Task: estimate the PBE result for YMn₄Al₈ (space group I4/mmm, No. 139).
Answer: maximum site-projected spin moment 1.810 μ_B

Task: estimate the PBE+D3(BJ) result for NaAlO2 (space group R3m) (at 4.5 GPa) (remark: doubtful).
Answer: direction-averaged hole mass m$_{h}$ (harmonic mean) 1.267 m_0